{"formula": "MgNiO4Pd", "sg": "Imma", "case": "Ir_Pd, on 1 of 4 sublattice sites", "xc": "HSE06", "remark": "doubtful", "net spin magnetisation per cell [μ_B]": 7, "maximum local spin moment [μ_B]": 1.691}
{"formula": "BiO5SrV", "sg": "P-1", "case": "Cl_O (site 3 of 5), on 1 of 20 sublattice sites", "xc": "PBEsol", "net spin magnetisation per cell [μ_B]": 1, "maximum local spin moment [μ_B]": 0.149}
{"formula": "C2IKN2", "sg": "C2/m", "case": "V_N^0, 24-atom supercell", "xc": "r2SCAN+D3(BJ)-ATM", "net spin magnetisation per cell [μ_B]": 1, "maximum local spin moment [μ_B]": 0.606}
{"formula": "As3Ga5Se3", "sg": "Pmm2", "case": "Ge_As (site 1 of 2), on 1 of 12 sublattice sites", "xc": "PBEsol", "remark": "doubtful: the moment doesn't fit the electron count, so bands are partly filled on this k-mesh", "net spin magnetisation per cell [μ_B]": 0.545, "maximum local spin moment [μ_B]": 0.053}
{"formula": "Br6CdNa2Sn", "sg": "R3", "case": "Br_i^0, 30-atom supercell", "xc": "SCAN+rVV10", "net spin magnetisation per cell [μ_B]": 0.998, "maximum local spin moment [μ_B]": 0.287}
{"formula": "Na2O3S", "sg": "P-3", "case": "V_S^0, 36-atom supercell", "xc": "r2SCAN", "net spin magnetisation per cell [μ_B]": 4, "maximum local spin moment [μ_B]": 1.219}
{"formula": "FeO6Rb2Se2", "sg": "R-3m", "case": "O_i^0, 44-atom supercell", "xc": "PBEsol", "net spin magnetisation per cell [μ_B]": 16, "maximum local spin moment [μ_B]": 3.626}
{"formula": "orthorhombic-II HfO2", "case": "Gd_Hf, doped with 6.25% gadolinium", "xc": "PBEsol+SOC", "remark": "doubtful", "net spin magnetisation per cell [μ_B]": 6.314, "maximum local spin moment [μ_B]": 6.695, "max. abs. orbital moment on a single atom [μ_B]": 0.019}
{"formula": "AlCrGa2O6", "sg": "R3", "case": "V_Ga^0 (site 1 of 2), 40-atom supercell", "xc": "r2SCAN+rVV10", "net spin magnetisation per cell [μ_B]": 9, "maximum local spin moment [μ_B]": 2.553}
{"formula": "Ba3O9SrTa2", "sg": "P-3m1", "case": "Al_Ta, on 1 of 4 sublattice sites", "xc": "MS0", "net spin magnetisation per cell [μ_B]": 2, "maximum local spin moment [μ_B]": 0.546}
{"formula": "BaV3O8", "sg": "P21/m", "case": "Cl substituting for O (site 6 of 6), 3.12% Cl", "xc": "TASK", "net spin magnetisation per cell [μ_B]": 5, "maximum local spin moment [μ_B]": 1.078}
{"formula": "Cd4HgS7Zn2", "sg": "Cm", "case": "Sb_S (site 3 of 7), on 1 of 21 sublattice sites", "xc": "PBEsol", "net spin magnetisation per cell [μ_B]": 1, "maximum local spin moment [μ_B]": 0.226}
{"formula": "tetragonal BaO4W", "case": "Mg_W, doped with 12.5% magnesium", "xc": "TASK", "net spin magnetisation per cell [μ_B]": 4, "maximum local spin moment [μ_B]": 0.780}
{"formula": "BNaS2", "sg": "R-3c", "case": "Pb_Na, doped with 8.33% lead", "xc": "LC-ωPBE", "net spin magnetisation per cell [μ_B]": 1, "maximum local spin moment [μ_B]": 0.171}
{"formula": "L12 CrPt3", "sg": "Pm-3m", "case": "Ag substituting for Cr, 1 in 8", "xc": "PBEsol", "remark": "doubtful", "net spin magnetisation per cell [μ_B]": 17.08}
{"formula": "ordered In0.875Ga0.125Se", "case": "Ga_Se^0 (site 3 of 4) in a sheet, 32-atom supercell", "xc": "r2SCAN+D3(BJ)", "remark": "doubtful", "net spin magnetisation per cell [μ_B]": 0.333, "maximum local spin moment [μ_B]": 0.059}
{"formula": "HCuOF", "sg": "P21/c", "case": "neutral O vacancy, 32-atom cell", "xc": "r2SCAN+D4", "net spin magnetisation per cell [μ_B]": 0.000, "maximum local spin moment [μ_B]": 0.718}
{"formula": "delafossite AgInO2", "sg": "R-3m", "case": "Cd substituting for In, 1 in 7", "xc": "AM05", "remark": "doubtful: the moment doesn't fit the electron count, so bands are partly filled on this k-mesh", "net spin magnetisation per cell [μ_B]": 0.819, "maximum local spin moment [μ_B]": 0.065}
{"formula": "Fr2PdSe2", "sg": "Immm", "case": "P substituting for Se, 1 in 14", "xc": "r2SCAN", "net spin magnetisation per cell [μ_B]": 1, "maximum local spin moment [μ_B]": 0.334}
{"formula": "hexagonal GdInO3", "case": "Ga_In, on 1 of 6 sublattice sites", "xc": "r2SCAN", "net spin magnetisation per cell [μ_B]": 42, "maximum local spin moment [μ_B]": 6.925}
{"formula": "SrRu2O6", "sg": "P-31m", "case": "Fe substituting for Ru, 1 in 6", "xc": "r2SCAN+rVV10", "net spin magnetisation per cell [μ_B]": 0.000, "maximum local spin moment [μ_B]": 2.264}
{"formula": "CuLa3O6", "sg": "Cmc21", "case": "V_O^0 (site 4 of 4), 40-atom supercell", "xc": "PBEsol", "net spin magnetisation per cell [μ_B]": 6, "maximum local spin moment [μ_B]": 0.770}
{"formula": "CoCuNiSi", "sg": "F-43m", "case": "Ir_Co, on 1 of 8 sublattice sites", "xc": "r2SCAN", "remark": "doubtful", "net spin magnetisation per cell [μ_B]": 8.885, "maximum local spin moment [μ_B]": 1.443}
{"formula": "MnNbPt14", "sg": "P4/mmm", "case": "V_Pt^0 (site 5 of 5), 32-atom supercell", "xc": "PBEsol", "remark": "doubtful", "net spin magnetisation per cell [μ_B]": 7.764}
{"formula": "BaSr2MoN4", "sg": "Pmn21", "case": "O substituting for N (site 1 of 3), 1 in 16", "xc": "r2SCAN", "net spin magnetisation per cell [μ_B]": 1, "maximum local spin moment [μ_B]": 0.277}
{"formula": "NiC2O4", "sg": "P21/c", "case": "neutral O vacancy (2-fold site), 28-atom cell", "xc": "PBEsol", "remark": "not the ground state", "net spin magnetisation per cell [μ_B]": 8, "maximum local spin moment [μ_B]": 1.599}
{"formula": "CrNaSe2", "sg": "P-3m1", "case": "Mn_Cr, on 1 of 9 sublattice sites", "xc": "r2SCAN+rVV10", "net spin magnetisation per cell [μ_B]": 28, "maximum local spin moment [μ_B]": 4.085}
{"formula": "Ba3Nb2O9Sr", "sg": "P-3m1", "case": "Pt_Nb, on 1 of 4 sublattice sites", "xc": "SCAN+rVV10", "net spin magnetisation per cell [μ_B]": 1, "maximum local spin moment [μ_B]": 0.410}
{"formula": "F2O2W", "case": "Nb_W in a sheet, doped with 25% niobium", "xc": "optPBE-vdW", "remark": "doubtful: the moment doesn't fit the electron count, so bands are partly filled on this k-mesh", "net spin magnetisation per cell [μ_B]": 1.125, "maximum local spin moment [μ_B]": 0.378}
{"formula": "M'-GdO4Ta", "case": "Sc_Gd, on 1 of 4 sublattice sites", "xc": "PBEsol+SOC", "remark": "doubtful", "net spin magnetisation per cell [μ_B]": 20.86, "maximum local spin moment [μ_B]": 6.740, "max. abs. orbital moment on a single atom [μ_B]": 0.015}
{"formula": "CaF6GaIn", "sg": "P312", "case": "Mg_In, doped with 25% magnesium", "xc": "mBEEF", "net spin magnetisation per cell [μ_B]": 1}
{"formula": "O5V2", "sg": "P21/c", "case": "N_O (site 3 of 3), doped with 5% nitrogen", "xc": "rVV10", "net spin magnetisation per cell [μ_B]": 1, "maximum local spin moment [μ_B]": 0.534}